Formula & Space group & Case & Method & Bulk resistivity at room temperature [uOhm cm] \\
\hline
W₂TaMo₃ & P4mm & with the lattice vectors of Ti₂TaMo₃ & r2SCAN & 5.5 \\
LaGaZn & C2/m & - & r2SCAN & 62.9 \\